Calculated properties

[transition-state theory on rev-vdW-DF2//r2SCAN+rVV10 (no better than guessing on published processes)] adsorbate-free TiN(100) versus a-Si₃N₄ with coverages of 4.3 NH₂ nm⁻² and 4.3 NH nm⁻², initial uptake of SiH3(NSi2H6) with no inhibitor, precursor at 10 Pa (remark: this method missed its lab check on sticking probabilities; first steps on ideal surfaces, not a film's selectivity; one patch of a glass that a learned potential made; the slab has a lower form; this approach missed its lab check on selectivity; uptake on Si3N4 may be too low; uptake on TiN(100) may be too high): log10 of the uptake rate on TiN(100) over that on Si₃N₄ at 150 °C = 9.0